Calculated properties

Within r²SCAN+rVV10, Cs2SeS2 (Cmc21) is found to have a splitting of the top two valence bands of 0.09 eV. Within r²SCAN+rVV10, RbNaTlSb (#160) is found to have a splitting of the top two valence bands of 0.52 eV. Within r²SCAN+rVV10, C18H16N2O6 (P-1) is found to have a splitting of the top two valence bands of 0.21 eV. Sr2AtO6H (#1) was studied in r²SCAN, where its splitting of the top two valence bands equals 0.03 eV. Within r²SCAN, Na2CdZn2O4 (#12) is found to have a splitting of the top two valence bands of 0.26 eV. Within r²SCAN, Li2HgP4O12 (#14) is found to have a splitting of the top two valence bands of 0.00 eV. CsMgZn3As2P (#25) was studied in r²SCAN, where its splitting of the top two valence bands equals 0.00 eV. Within r²SCAN, K2TaF7 (#62) is found to have a splitting of the top two valence bands of 0.00 eV. Within r²SCAN, HgV2O6 (#61) is found to have a splitting of the top two valence bands of 0.05 eV. NaPbBiS3 (#11) was studied in r²SCAN+rVV10, where its splitting of the top two valence bands equals 0.42 eV. Within r²SCAN+rVV10, defect chalcopyrite CdAl2Te4 is found to have a splitting of the top two valence bands of 0.00 eV. SrTiSiO5 (#15) was studied in r²SCAN, where its splitting of the top two valence bands equals 0.01 eV. Within r²SCAN, Ca2Ti3O8 (#186) is found to have a splitting of the top two valence bands of 0.00 eV. MgSO3 (#148) was studied in r²SCAN, where its splitting of the top two valence bands equals 0.00 eV. Within r²SCAN+rVV10, Li2CdGeBr6 (R3) is found to have a splitting of the top two valence bands of 0.72 eV. Within r²SCAN+rVV10, Ba5SnBi2 (#62) is found to have a splitting of the top two valence bands of 0.00 eV. CaPa2S6 (#162) was studied in r²SCAN+rVV10, where its splitting of the top two valence bands equals 0.00 eV. Pr2MoB2O9 (#2) was studied in r²SCAN, where its splitting of the top two valence bands equals 0.04 eV. Within r²SCAN, Ti3Ni4Sb4 (#121) is found to have a splitting of the top two valence bands of 0.00 eV. K5AuAs2 (#194) was studied in r²SCAN+rVV10, where its splitting of the top two valence bands equals 0.00 eV. CaZnTi2O6 (#15) was studied in r²SCAN, where its splitting of the top two valence bands equals 0.17 eV. Within r²SCAN, Mg2ScNbN4 (#10) is found to have a splitting of the top two valence bands of 0.00 eV. Within r²SCAN+rVV10, Rb2SnI2Br4 (#139) is found to have a splitting of the top two valence bands of 0.00 eV. C9H21CuIN3 (#2) was studied in r²SCAN+rVV10, where its splitting of the top two valence bands equals 0.55 eV.